[r2SCAN meta-GGA] CoSi2 in Fm-3m, H migration by the interstitial mechanism, at the highest saddle for diffusion in three dimensions, H next to 2 Co and 2 Si: shortest H-Co distance = 1.61 Å, shortest H-Si distance = 1.64 Å, distance of H from the nearest ideal Si site = 1.36 Å, length of H's hop = 1.35 Å